Simulation summary

- W5Si3 (space group I4/mcm), antisite disorder, long-range order parameter 0.76, where 1 is ordered and 0 random, atoms at rest, averaged over directions: LDA + Kubo-Greenwood on PBEsol geometries (remark: not checked against measurements; spin-orbit coupling, which is left out, would probably raise it) residual resistivity ρ0 146 μΩ cm
- a-InGaZnO4 at a low density of 4.75 g/cm³, O atom (bonded to 1 In, 1 Ga and 1 Zn; 2.81 Å from the defect) at interstitial H (charge -1; as H on metal; nearest metals Zn at 1.6 Å, Zn at 1.7 Å, Ga at 3.7 Å, In at 3.8 Å and Zn at 3.9 Å): LAK on r2SCAN geometries (remark: such values missed their lab check; a learned potential made the glass; usually not the lowest form at this charge; includes a lasting rearrangement of the glass) ¹⁷O quadrupolar coupling constant C_Q 4.37 MHz
- Hf5ZnSb3 (space group P63/mcm), r2SCAN structure: r2SCAN + Boltzmann transport with a constant mean free path (remark: this method missed its lab check; the bands' parts of the mean Hall coefficient nearly cancel, so unequal scattering could change even its sign) weak-field ordinary Hall coefficient at 295 K with the magnetic field along the a axis 5.32 ×10⁻¹⁰ m³/C, ordinary Hall resistivity per unit field ρH/B at 295 K for weak B along c (negative for electron-like conduction) -12.4 ×10⁻¹⁰ m³/C, ordinary Hall coefficient R0 in the weak-field limit at 295 K, averaged over directions (negative for electron-like carriers) -0.571 ×10⁻¹⁰ m³/C
- the reaction Ni(Cp)* → Ni(cyclo[CCHCHCHCH])* + H* on Al/Ni-terminated NiAl(110) precovered with 1.8 Ni(Cp) per nm², 1.64 nm² cell: optB88-vdW//rev-vdW-DF2 (remark: the same calculation in rev-vdW-DF2 missed its lab check on clean surfaces' barriers) activation energy from the adsorbed reactant 1.95 eV, reverse Ea relative to isolated adsorbed products 1.02 eV
- gaseous Fe(PF3)3, name: tris(trifluorophosphine)iron: binary-encounter-Bethe (BEB) theory on Hartree-Fock orbitals with an ωB97M-V threshold (remark: not checked against measurements; Hartree-Fock's electronic state may differ from DFT's) ⟨σ_ion v⟩ for Maxwellian electrons at kT_e = 2 eV 2.5e-16 m³/s, ⟨σ_ion v⟩ for Maxwellian electrons at kT_e = 3 eV 1.7e-15 m³/s, ⟨σ_ion v⟩ for Maxwellian electrons at kT_e = 5 eV 1.1e-14 m³/s, ⟨σ_ion v⟩ for Maxwellian electrons at kT_e = 10 eV 7.4e-14 m³/s
- bare Cu2O(111), ordered monolayer of the phosphonic acid C10H6F17O3P (R-PO(OH)2 → RPO3H* + H*, R = 1H,1H,2H,2H-perfluorodecyl, H* on a surface anion), 1.61 molecules per nm², 1 per cell: rev-vdW-DF2 (remark: a non-stoichiometric surface may be more stable; protons moved, so the layer isn't quite the equation's product; includes a rearrangement of the surface) no. of gauche bonds in tails 1 per cell, average number of bonds between adsorbate and surface, Nb 1 per molecule, adsorbate–substrate bond distance r(O–Cu) 1.85 Å
- O on N's site in a stack of amorphous HfO2 between TaN(001) electrodes, 4.5 Å inside the electrode from interface 1, at a site bonded to 6 Ta, 8.0×10¹³ per cm²: LAK (remark: one site in one model) Bader charge of the O atom -1.47 e
- single Cr atom adsorbed on a suspended 2H-WS2 monolayer: r2SCAN+rVV10 lowest-energy charge state for a mid-gap Fermi level 1 e
- substitutional nitrogen impurity (N_O) in an amorphous oxide of Ga and Zn in the atomic ratio 5:1, O site, d(O–Ga) = 1.80, 1.83 Å and d(O–Zn) = 2.03 Å in the pristine structure, EF = E_CBM, chemical potentials from ½N2 and ½O2: DD-PBE0 (remark: a learned potential made the glass; not checked against measurements, and a related check on crystals missed; a single hole may be bound too weakly; one site in one model) ΔEf (charge 0) 4.93 eV
- originally adsorbate-free β-Si3N4(10-10) with 0.8 × 10¹⁴ N atoms/cm² each replaced by 3 Cl, 1.32 nm² slab cell: r2SCAN+rVV10 (remark: a rebuilt layer, which a real surface needn't reach) q_Si from Bader analysis before modification, averaged over surface Si that will bond to 1 added Cl 3.12 e, mean net atomic charge (Bader) after modification, surface Si with 1 added Cl neighbours 3.18 e, initial mean bond distance to back-bonded N neighbours, intact bonds, for surface Si that takes up 1 added Cl 1.644 Å, mean Si–N back-bond length after modification, intact back bonds of surface Si bonded to 1 added Cl 1.734 Å
- Ru(0001) (clean surface), Si atom (in C3H9Si; bonded to 3 C, and to Ru of the surface) of the adsorbed product of the step SiMe3(NMe2) → SiMe3* + NMe2*, adsorbate coverage of 0.99 per nm²: PBEsol ΔSCF on r2SCAN+rVV10 geometries (remark: its lab check passed, but had no case like this; the product may have lower forms) Si 2p3/2 BE (vs. EF, one-point calibration to experiment) 99.10 eV
- one Sn atom on free-standing monolayer 1T-SnS2 with one S vacancy in the upper face: r2SCAN+rVV10 (remark: this method missed its lab check; a site away from the opening is lower) E_ads at the most favorable site, referenced to the isolated atom, positive for binding 3.43 eV, energy at the most stable site relative to bulk Sn -0.04 eV, lowest-energy-site energy with respect to an adatom on the pristine monolayer -1.08 eV
- dissociative attachment of a free electron to MoCl5(SH) (gas phase, products MoCl4(SH)⁻ and Cl): r2SCAN-D4//ωB97X-D3(BJ) (remark: not checked against measurements) thermochemical reaction threshold ΔE(0 K) -2.31 eV
- OH-terminated amorphous Al2O3 (7.2 OH nm⁻²), reaction nPrCOOH → C4H7O2* + H* (nPrCOOH = butanoic acid), in-plane cell area 1.11 nm²: rev-vdW-DF2//r2SCAN+rVV10 (remark: r2SCAN+rVV10 missed its lab check on barriers; one patch of a glass that a learned potential made; the slab has a lower form) activation energy from the adsorbed state 0.01 eV, apparent barrier (transition state vs. separated reactants) -1.39 eV
- crystalline Si3Ge (P-4m2) with 7.5×10²⁰ cm⁻³ of Te impurities at 6.25% Ge-site occupancy, long-range-ordered alloy, regularly spaced neutral dopants, constrained to the pristine r2SCAN cell, no SO coupling: DFT-r2SCAN (remark: not checked against measurements) conduction band edge shift ΔEc on doping (lowest split level) -0.314 eV, unfolded spectral weight of the lowest component of the split conduction band minimum 81 %, energy shift on doping of the second-lowest component of the split conduction band minimum 0.236 eV, fraction of conduction-band-edge spectral weight in the second lowest of the split levels 14 %
- SiO2/Si0.75Ge0.25(001) strained to Si, Si atom (bonded to 1 H at 1.47 Å and 3 O at 1.61 to 1.64 Å; 3.6 Å into the amorphous SiO2 from the interface) in a stack: DFT-HSE06 (remark: one small model of the interface; the alloy is an ordered stand-in) Si IAO charge (ground state) 1.59 e